First-principles data

When Ag$_{3}$Al$_{3}$Co (R3m) is calculated with MACE-MPA-0 (machine-learned potential), the incompressibility is 94 GPa.

We ran GGA-PBEsol on In2GaAlS6 (C2/c, monoclinic) and found that its incompressibility is 32 GPa.

When AlGa$_{2}$Se$_{3}$ (P$\bar{1}$) is calculated with r²SCAN+D3(BJ), the incompressibility is 31 GPa.

We ran MACE-MPA-0 (machine-learned potential) on MgS$_{3}$Se$_{3}$Zn$_{5}$ (Cm) and found that its incompressibility is 61 GPa.

When AgKSe (P4/nmm) is calculated with vdW-DF2, the incompressibility is 26 GPa.

We ran rVV10 on SZn (C222) and found that its incompressibility is 76 GPa. In the lab, SZn (phase not stated) shows a bulk modulus of 76.3 GPa.

When Au$_{6}$CsFrSe$_{4}$ (C2/m) is calculated with GGA-PBEsol, the incompressibility is 13 GPa.

We ran GGA-PBEsol on Au$_{2}$Pd$_{7}$ (C2/m) and found that its incompressibility is 198 GPa.

When Sb$_{2}$Te$_{5}$ (C2/m) is calculated with r²SCAN+D3(BJ), the incompressibility is 11 GPa.

When Al$_{2}$CoHf$_{2}$Ir$_{2}$Ni (P$\bar{4}$m2) is calculated with PET-OMat-S (machine-learned potential), the incompressibility is 186 GPa.

When GeLaMg$_{2}$Sn (I4mm) is calculated with GGA-PBEsol, the incompressibility is 58 GPa.

We ran GGA-PBEsol on Ir$_{2}$NiSi$_{2}$ (C2/m) and found that its incompressibility is 232 GPa.

When Te (C2) is calculated with DFT-LDA, the incompressibility is 39 GPa. Experiment gives Te (P3121) a bulk modulus of 23 GPa (298 K).

We ran GGA-PBEsol on Rh$_{8}$Sn (I4/mmm) and found that its incompressibility is 262 GPa.

We ran PET-MAD-S 1.6+D3(BJ) (machine-learned potential) on C$_{2}$SiTi (R3m) and found that its incompressibility is 189 GPa.

We ran MACE-MPA-0 (machine-learned potential) on Se$_{8}$Si$_{3}$Sn (C2) and found that its incompressibility is 19 GPa.

When Hf$_{2}$N$_{5}$Ti$_{2}$V (R$\bar{3}$m) is calculated with MACE-MPA-0 (machine-learned potential), the incompressibility is 261 GPa.

When BiLaNi (F$\bar{4}$3m) is calculated with PET-OMat-S (machine-learned potential), the incompressibility is 66 GPa.

When Zr2Ru3NiSi3 (Amm2) is calculated with r²SCAN, the incompressibility is 206 GPa.

When Nb$_{2}$O$_{5}$ (C2/m) is calculated with r²SCAN (remark: doubtful: a label or description may not fit the structure that was computed), the incompressibility is 63 GPa.

When AgCuSr (I$\bar{4}$m2) is calculated with GGA-PBEsol, the incompressibility is 51 GPa.

We ran GGA-PBEsol on B$_{2}$C$_{2}$Sr (I4/mcm) and found that its incompressibility is 135 GPa.

We ran r²SCAN on Be$_{2}$GeP$_{4}$Sn (I$\bar{4}$) and found that its incompressibility is 85 GPa.

We ran GGA-PBEsol on La4Te2SeS (P2/m, monoclinic) and found that its incompressibility is 70 GPa.

We ran EAM (force field) on MgPd$_{4}$Pt$_{4}$ (I4/mmm) and found that its incompressibility is 190 GPa.

We ran SevenNet-l3i5 (machine-learned potential) on CNbTi (R3m) and found that its incompressibility is 133 GPa.

When Al$_{4}$Ti$_{2}$Y (I4/mmm) is calculated with GGA-PBEsol, the incompressibility is 100 GPa.

We ran GGA-PBEsol on AgCa$_{2}$Mg$_{3}$ (P6$_{3}$/mmc) and found that its incompressibility is 36 GPa.

When AlCuPt$_{2}$ (Pmmm) is calculated with r²SCAN, the incompressibility is 216 GPa.

We ran PET-OMat-S+D3(BJ) (machine-learned potential) on HgMgSe$_{3}$TeZn$_{2}$ (Cm) and found that its incompressibility is 51 GPa.

When Ag$_{3}$Cu$_{3}$HgPt (Pmmm) is calculated with GGA-PBEsol, the incompressibility is 144 GPa.

We ran PET-OMat-S (machine-learned potential) on Mg3Y2Cu2 (Cmmm) and found that its incompressibility is 49 GPa.